Simulation summary

r2SCAN+rVV10 run on layered hexagonal (held flat) AlN with Mg on 8.33% of the cation sites and Si on 8.33% of the cation sites, clamped to the wurtzite phase's (0001) plane at +2% biaxial strain, one quasi-random Al40Mg4Si4N48 cell finished: volume per cation site = 18.71 Å³, axial ratio c/a = 1.355, mean biaxial stress (tension positive) = -20.2 GPa